Computed values

When V2Sn in I4/mmm is calculated with r2SCAN meta-GGA, the calculated band gap is 0.00 eV.
We ran r2SCAN meta-GGA on ordered Si₀.₅Sn₀.₁₂₅Ge₀.₃₇₅ in P1 and found that its calculated band gap is 0.67 eV.
When Y₆InAgZn₄ intermetallic in I4/mmm is calculated with r2SCAN-L, the calculated band gap is 0.00 eV.
We ran rev-vdW-DF2 on Mg₃Zn₃S₂Te₃Se in Cm (+1% uniaxial strain along [010]) and found that its calculated band gap is 1.45 eV.
We ran HSE06 hybrid DFT on gallium arsenate in I4₁/amd and found that its calculated band gap is 3.74 eV.
When NaAg2TiF7 in Cm is calculated with HSE06 hybrid DFT, the calculated band gap is 3.81 eV.
When AgCu₂AuSn₂ intermetallic in I4mm (+5.4% shear strain between [110] and [001]) is calculated with vdW-DF-cx, the calculated band gap is 0.00 eV.
We ran GGA-PBEsol on Ta₃CuAl₂ intermetallic in P2/m and found that its calculated band gap is 0.00 eV.
We ran HSE06 hybrid DFT on MnPt₇ intermetallic in Fm-3m (remark: not the ground state) and found that its calculated band gap is 0.00 eV.
When Ga₃AsN₂ in Cmc2₁ is calculated with DSH, the calculated band gap is 2.47 eV.
When Cd2Hg2ZnSe5 in Cm (+0.75% biaxial strain in the (001) plane) is calculated with LC-ωPBE, the calculated band gap is 5.36 eV.
When orthorhombic NiGe in Pnma is calculated with r2SCAN+rVV10, the calculated band gap is 0.00 eV.